Calculated properties

At the DD-PBE0 on HSE06 geometries level, B on Ga's site next to Ga on As's site in zinc-blende GaAs in F-43m (charge -1, spin 1/2, about Cs symmetry, nucleus: As with 4 Ga at 2.45 to 2.46 Å, 4.1 Å from the atom with the most spin, mean of 2 alike) (remark: the isotropic part lacks core polarization) shows an isotropic ⁷⁵As hyperfine coupling a of 12.9 MHz and an axial ⁷⁵As hyperfine coupling b (A∥ = a + 2b) of 6.95 MHz.